Computed values

| crystal | symmetry | case | theory | result |
|---|---|---|---|---|
| Sr8CaEuSi6 | I4/m | - | PBE+U | a-axis length 7.976 angstrom; lattice parameter c 15.96 angstrom |
| GaAlN2 | P3m1 | -1.5% biaxial strain in the (0001) plane | PBE | a-axis length 3.125 angstrom; lattice parameter c 5.183 angstrom; density 4.724 g cm⁻³; average nearest-neighbor distance 1.911 angstrom; shortest bond length from Al to its first coordination sphere 1.902 angstrom; maximum distance from Al to its first-shell neighbors 1.904 angstrom |